{"formula": "Pt", "sg": "Fm-3m", "case": "Re substituting for Pt at the unstable stacking fault for 1/6[11-2] slip on (111)", "xc": "DFT-r2SCAN", "Bader charge of Re at the site nearest the fault plane [e]": 0.99, "nearest-neighbor distance of Re on the site nearest the fault plane [Å]": 2.721, "Q_Bader(Re), far from the fault [e]": 1.00, "nearest-neighbor distance of Re far from the fault [Å]": 2.73, "defect relaxation volume away from the fault, in the bulk-like region [Å3]": -1.1}
{"formula": "TiB2", "sg": "P6/mmm", "case": "added Re atom, having taken the site of one B, which it pushed off", "xc": "DFT-r2SCAN", "q_Bader(Re) [e]": -0.66, "Re site moment, m(Re) [μ_B]": 0, "Ω_rel [Å3]": 27.6, "shortest Re-B interatomic distance [Å]": 1.95, "shortest Re-Ti interatomic distance [Å]": 2.51}